Simulation summary

- V + Se system (two neutral atoms in free space), lowest-energy electronic solution found, vs. two non-interacting atoms: scalar-relativistic CCSD(T) (remark: not checked against measurements; less sure, as one determinant describes the pair poorly) interatomic potential at 1.2 Å 44.62 eV
- 2H-tungsten diselenide, H_i-H_i pair, 2H polytype, at the measured lattice, charge 0, Ci but nearly C2h symmetry, local vibrational mode: the highest of 5, mainly a stretch of H-H: DFT-r2SCAN fraction of the mode's kinetic energy on one of the two H atoms of the defect 0.50, proportion of the vibrational mode's kinetic energy carried by the other atom of the defect's H pair 0.50, tilt of the oscillation direction away from the c-axis for the other H atom of the defect complex 86 deg